First-principles data

## In/P co-substituted rutile TiO2 (1 In and 1 P per 8 f.u., each replacing one Ti), lowest arrangement found, stress-free, space group Cm, the ideal rutile cell's axes a ≤ b
r2SCAN+rVV10 results
remark: not checked against measurements; undoped rutile TiO2 comes out much too soft; includes local shifts around the defects
site-averaged Ti polar displacement δ_a: 0.042 Å
site-averaged Ti polar displacement δ_b: 0.042 Å
mean Ti polar displacement along the c axis: 0.032 Å

## La/Ta co-substituted rutile TiO2 (1 La and 1 Ta per 8 f.u., each replacing one Ti), lowest arrangement found, stress-free, space group P1, the ideal rutile cell's axes a ≤ b
DFT-PBEsol results
remark: not checked against measurements; the rutile cell is partly reconstructed; undoped rutile TiO2 comes out much too soft; includes local shifts around the defects
site-averaged Ti polar displacement δ_a: 0.104 Å
site-averaged Ti polar displacement δ_b: 0.104 Å
mean Ti polar displacement along the c axis: 0.049 Å

## Al/Ta co-substituted rutile TiO2 (1 Al and 1 Ta per 8 f.u., each replacing one Ti), lowest arrangement found, (101) film clamped to the lattice of MoO2, space group P1, the ideal rutile cell's axes
DFT-PBEsol results
remark: not checked against measurements; for one orientation of the dopants; undoped rutile TiO2 comes out much too soft; includes local shifts around the defects
site-averaged Ti polar displacement δ_a: 0.044 Å
site-averaged Ti polar displacement δ_b: 0.005 Å
mean Ti polar displacement along the c axis: 0.016 Å
formal-charge ionic polarization: 5.8 μC cm⁻²

## perovskite CaTiO3 with 2 N substituting for O and 1 O vacancy per 8 formula units, lowest arrangement found, stress-free, space group P1, pseudocubic axes a ≤ b ≤ c
DFT (LDA) results
remark: not checked against measurements; includes local shifts around the defects
site-averaged Ti polar displacement δ_a: 0.023 Å
site-averaged Ti polar displacement δ_b: 0.010 Å
mean Ti polar displacement along the c axis: 0.019 Å

## perovskite CaTiO3 with 1 Sc and 1 Nb both substituting for Ti per 8 formula units, lowest arrangement found, stress-free, space group P1, pseudocubic axes a ≤ b ≤ c
r2SCAN+rVV10 results
remark: not checked against measurements; includes local shifts around the defects
site-averaged Ti polar displacement δ_a: 0.009 Å
site-averaged Ti polar displacement δ_b: 0.007 Å
mean Ti polar displacement along the c axis: 0.056 Å

## rutile-phase TiO2 with 1 substitutional Sn on the Ti sublattice per 8-formula-unit supercell, (001) film at +2% biaxial strain, space group P1, the ideal rutile cell's axes a ≤ b
r2SCAN+rVV10 results
remark: not checked against measurements; functionals disagree on whether it's polar; undoped rutile TiO2 comes out much too soft; includes local shifts around the defects
site-averaged Ti polar displacement δ_a: 0.013 Å
site-averaged Ti polar displacement δ_b: 0.016 Å
mean Ti polar displacement along the c axis: 0.003 Å

## perovskite cell of 4 SrTiO3 units with 1 of its strontium atoms replaced by barium, (111) film at +2% biaxial strain, space group Pm, pseudocubic axes a ≤ b ≤ c
r2SCAN+rVV10 results
remark: not checked against measurements; for one orientation of the dopants; omits the quantum motion that keeps real SrTiO3 non-polar; includes local shifts around the defects
site-averaged Ti polar displacement δ_a: 0.104 Å
site-averaged Ti polar displacement δ_b: 0.093 Å
mean Ti polar displacement along the c axis: 0.093 Å

## rutile-structured TiO2 with 2 scandium substituted for titanium and 1 missing oxygen atom per 8 formula units, lowest arrangement found, (110) film clamped to the lattice of SnO2, space group Cm, the ideal rutile cell's axes a ≤ b
DFT-PBEsol results
remark: not checked against measurements; for one orientation of the dopants; undoped rutile TiO2 comes out much too soft; includes local shifts around the defects
site-averaged Ti polar displacement δ_a: 0.031 Å
site-averaged Ti polar displacement δ_b: 0.020 Å
mean Ti polar displacement along the c axis: 0.000 Å

## rutile-structured TiO2, (101) film at +2% biaxial strain, space group P1, the ideal rutile cell's axes
DFT-PBEsol results
remark: not checked against measurements; undoped rutile TiO2 comes out much too soft
site-averaged Ti polar displacement δ_a: 0.001 Å
site-averaged Ti polar displacement δ_b: 0.001 Å
mean Ti polar displacement along the c axis: 0.000 Å
formal-charge ionic polarization: 0.3 μC cm⁻²

## perovskite-phase SrTiO3, (110) film clamped to the lattice of CaRuO3, space group Imm2, pseudocubic axes a ≤ b
DFT-PBEsol results
remark: not checked against measurements; functionals disagree on whether it's polar; omits the quantum motion that keeps real SrTiO3 non-polar
site-averaged Ti polar displacement δ_a: 0.035 Å
site-averaged Ti polar displacement δ_b: 0.035 Å
mean Ti polar displacement along the c axis: 0.000 Å

## rutile TiO2, (111) film clamped to the lattice of SnO2, space group Cc, the ideal rutile cell's axes a ≤ b
DFT-PBEsol results
remark: not checked against measurements; undoped rutile TiO2 comes out much too soft
site-averaged Ti polar displacement δ_a: 0.097 Å
site-averaged Ti polar displacement δ_b: 0.097 Å
mean Ti polar displacement along the c axis: 0.085 Å

## anatase TiO2 supercell of 12 formula units with 2 Ti replaced by Al and 1 O vacancy, one quasi-random cell, stress-free, space group P1, the ideal anatase cell's axes a ≤ b
r2SCAN+rVV10 results
remark: not checked against measurements; an anion lies between two sites, so this means little; includes local shifts around the defects
site-averaged Ti polar displacement δ_a: 0.000 Å
site-averaged Ti polar displacement δ_b: 0.006 Å
mean Ti polar displacement along the c axis: 0.031 Å
formal-charge ionic polarization: 8.8 μC cm⁻²

## (001)-oriented SrTiO3/LaAlO3 perovskite superlattice, 2 and 2 cation planes in turn, stress-free, space group P4bm, pseudocubic axes a ≤ b
DFT (LDA) results
remark: not checked against measurements; omits the quantum motion that keeps real SrTiO3 non-polar
site-averaged Ti polar displacement δ_a: 0.000 Å
site-averaged Ti polar displacement δ_b: 0.000 Å
mean Ti polar displacement along the c axis: 0.080 Å
formal-charge ionic polarization: 3.8 μC cm⁻²

## Al-substituted BaTiO3 perovskite (2 Al replacing Ti, 1 O vacancy, 8-f.u. cell), lowest arrangement found, stress-free, space group P4mm, pseudocubic axes a ≤ b ≤ c
r2SCAN+rVV10 results
remark: not checked against measurements; includes local shifts around the defects
site-averaged Ti polar displacement δ_a: 0.000 Å
site-averaged Ti polar displacement δ_b: 0.000 Å
mean Ti polar displacement along the c axis: 0.152 Å

## Sc/Ta co-substituted rutile TiO2 (1 Sc and 1 Ta per 16 f.u., each replacing one Ti), lowest arrangement found, stress-free, space group Fmm2, the ideal rutile cell's axes a ≤ b
DFT-PBEsol results
remark: not checked against measurements; functionals disagree on how polar it is; undoped rutile TiO2 comes out much too soft; includes local shifts around the defects
site-averaged Ti polar displacement δ_a: 0.000 Å
site-averaged Ti polar displacement δ_b: 0.000 Å
mean Ti polar displacement along the c axis: 0.056 Å

## rutile-phase TiO2 with 1 substitutional Ge on the Ti sublattice per 8-formula-unit supercell, (101) film clamped to the lattice of SnO2, space group P1, the ideal rutile cell's axes
DFT (LDA) results
remark: not checked against measurements; undoped rutile TiO2 comes out much too soft; includes local shifts around the defects
site-averaged Ti polar displacement δ_a: 0.061 Å
site-averaged Ti polar displacement δ_b: 0.061 Å
mean Ti polar displacement along the c axis: 0.046 Å

## La/Ta co-substituted rutile TiO2 (1 La and 1 Ta per 16 f.u., each replacing one Ti), lowest arrangement found, stress-free, space group P1, the ideal rutile cell's axes a ≤ b
r2SCAN+rVV10 results
remark: not checked against measurements; the rutile cell is partly reconstructed; the rutile cell can't hold a distortion that may lower it; undoped rutile TiO2 comes out much too soft; includes local shifts around the defects
site-averaged Ti polar displacement δ_a: 0.088 Å
site-averaged Ti polar displacement δ_b: 0.055 Å
mean Ti polar displacement along the c axis: 0.017 Å

## anatase TiO2:Si (1 Si_Ti per 8 f.u.), (001) film at -2% biaxial strain, space group P2, the ideal anatase cell's axes a ≤ b
DFT (LDA) results
remark: not checked against measurements; includes local shifts around the defects
site-averaged Ti polar displacement δ_a: 0.001 Å
site-averaged Ti polar displacement δ_b: 0.001 Å
mean Ti polar displacement along the c axis: 0.000 Å
formal-charge ionic polarization: 0.4 μC cm⁻²

## rutile-structured TiO2 with 2 aluminum substituted for titanium and 1 missing oxygen atom per 16 formula units, lowest arrangement found, (101) film at +2% biaxial strain, space group P1, the ideal rutile cell's axes
r2SCAN+rVV10 results
remark: not checked against measurements; the rutile cell can't hold a distortion that may lower it; for one orientation of the dopants; undoped rutile TiO2 comes out much too soft; includes local shifts around the defects
site-averaged Ti polar displacement δ_a: 0.019 Å
site-averaged Ti polar displacement δ_b: 0.024 Å
mean Ti polar displacement along the c axis: 0.039 Å

## rutile TiO2 supercell (8 formula units) containing 2 interstitial H plus 1 Mg substituting for Ti, lowest arrangement found, stress-free, space group Cm, the ideal rutile cell's axes a ≤ b
r2SCAN+rVV10 results
remark: not checked against measurements; undoped rutile TiO2 comes out much too soft; includes local shifts around the defects
site-averaged Ti polar displacement δ_a: 0.080 Å
site-averaged Ti polar displacement δ_b: 0.041 Å
mean Ti polar displacement along the c axis: 0.000 Å
formal-charge ionic polarization: 13.0 μC cm⁻²

## anatase TiO2 supercell of 16 formula units with 2 Ti replaced by In and 1 O vacancy, lowest arrangement found, stress-free, space group Pm, the ideal anatase cell's axes a ≤ b
DFT-PBEsol results
remark: not checked against measurements; includes local shifts around the defects
site-averaged Ti polar displacement δ_a: 0.000 Å
site-averaged Ti polar displacement δ_b: 0.015 Å
mean Ti polar displacement along the c axis: 0.025 Å
formal-charge ionic polarization: 4.5 μC cm⁻²

## perovskite CaTiO3:Al,F (1 Al_Ti + 1 F_O per 8 f.u.), lowest arrangement found, stress-free, space group P1, pseudocubic axes a ≤ b ≤ c
DFT-PBEsol results
remark: not checked against measurements; includes local shifts around the defects
site-averaged Ti polar displacement δ_a: 0.006 Å
site-averaged Ti polar displacement δ_b: 0.008 Å
mean Ti polar displacement along the c axis: 0.057 Å

## anatase TiO2 with 1 Zr for Ti in 8 formula units, (001) film at +2% biaxial strain, space group P2, the ideal anatase cell's axes a ≤ b
DFT-PBEsol results
remark: not checked against measurements; includes local shifts around the defects
site-averaged Ti polar displacement δ_a: 0.009 Å
site-averaged Ti polar displacement δ_b: 0.009 Å
mean Ti polar displacement along the c axis: 0.000 Å

## TiO2:Be,F (rutile, 1 Be_Ti + 2 F_O in 16 f.u.), lowest arrangement found, stress-free, space group P1, the ideal rutile cell's axes a ≤ b
r2SCAN+rVV10 results
remark: not checked against measurements; the rutile cell is partly reconstructed; the rutile cell can't hold a distortion that may lower it; undoped rutile TiO2 comes out much too soft; includes local shifts around the defects
site-averaged Ti polar displacement δ_a: 0.032 Å
site-averaged Ti polar displacement δ_b: 0.006 Å
mean Ti polar displacement along the c axis: 0.009 Å
formal-charge ionic polarization: 11.4 μC cm⁻²

## perovskite cell of 8 SrTiO3 units with 4 of its strontium atoms replaced by calcium, one quasi-random cell, (001) film at +3% biaxial strain, space group Pm, pseudocubic axes a ≤ b
DFT (LDA) results
remark: not checked against measurements; the perovskite cell's tilts and polarity may come from its cation order; for one orientation of the dopants; omits the quantum motion that keeps real SrTiO3 non-polar; includes local shifts around the defects
site-averaged Ti polar displacement δ_a: 0.189 Å
site-averaged Ti polar displacement δ_b: 0.120 Å
mean Ti polar displacement along the c axis: 0.000 Å

## rutile TiO2 with 2 Zr for Ti in 8 formula units, one quasi-random cell, stress-free, space group P1, the ideal rutile cell's axes a ≤ b
DFT (LDA) results
remark: not checked against measurements; undoped rutile TiO2 comes out much too soft; includes local shifts around the defects
site-averaged Ti polar displacement δ_a: 0.021 Å
site-averaged Ti polar displacement δ_b: 0.044 Å
mean Ti polar displacement along the c axis: 0.006 Å

## perovskite-phase SrTiO3, (111) film at +0.5% biaxial strain, space group Cc, pseudocubic axes a ≤ b ≤ c
r2SCAN+rVV10 results
remark: not checked against measurements; functionals disagree on how polar it is; its symmetry isn't settled; omits the quantum motion that keeps real SrTiO3 non-polar
site-averaged Ti polar displacement δ_a: 0.049 Å
site-averaged Ti polar displacement δ_b: 0.044 Å
mean Ti polar displacement along the c axis: 0.044 Å

## Ruddlesden-Popper Sr2TiO4 with 2 Sr replaced by Ca per 4 formula units, lowest arrangement found, stress-free, space group Cmm2, the ideal Ruddlesden-Popper cell's axes a ≤ b
DFT (LDA) results
remark: not checked against measurements; its symmetry isn't settled; includes local shifts around the defects
site-averaged Ti polar displacement δ_a: 0.000 Å
site-averaged Ti polar displacement δ_b: 0.000 Å
mean Ti polar displacement along the c axis: 0.008 Å
formal-charge ionic polarization: 0.4 μC cm⁻²

## perovskite SrTiO3:La,Al (1 La_Sr + 1 Al_Ti per 4 f.u.), lowest arrangement found, (111) film clamped to the lattice of SrRuO3, space group P1, pseudocubic axes a ≤ b ≤ c
DFT-PBEsol results
remark: not checked against measurements; functionals disagree on how polar it is; for one orientation of the dopants; omits the quantum motion that keeps real SrTiO3 non-polar; includes local shifts around the defects
site-averaged Ti polar displacement δ_a: 0.003 Å
site-averaged Ti polar displacement δ_b: 0.035 Å
mean Ti polar displacement along the c axis: 0.004 Å

## rutile-structured TiO2 with 2 aluminum substituted for titanium and 1 missing oxygen atom per 8 formula units, lowest arrangement found, (001) film clamped to the lattice of RuO2, space group Cm, the ideal rutile cell's axes a ≤ b
DFT-PBEsol results
remark: not checked against measurements; undoped rutile TiO2 comes out much too soft; includes local shifts around the defects
site-averaged Ti polar displacement δ_a: 0.035 Å
site-averaged Ti polar displacement δ_b: 0.035 Å
mean Ti polar displacement along the c axis: 0.048 Å
formal-charge ionic polarization: 12.4 μC cm⁻²

## anatase cell of 8 TiO2 units with 1 Ga and 1 P occupying Ti positions, lowest arrangement found, stress-free, space group P1, the ideal anatase cell's axes a ≤ b
DFT-PBEsol results
remark: not checked against measurements; includes local shifts around the defects
site-averaged Ti polar displacement δ_a: 0.017 Å
site-averaged Ti polar displacement δ_b: 0.020 Å
mean Ti polar displacement along the c axis: 0.018 Å

## perovskite SrTiO3 with 1 Bi and 1 Li both substituting for Sr per 8 formula units, lowest arrangement found, stress-free, space group P4mm, pseudocubic axes a ≤ b ≤ c
DFT-PBEsol results
remark: not checked against measurements; omits the quantum motion that keeps real SrTiO3 non-polar; includes local shifts around the defects
site-averaged Ti polar displacement δ_a: 0.000 Å
site-averaged Ti polar displacement δ_b: 0.000 Å
mean Ti polar displacement along the c axis: 0.200 Å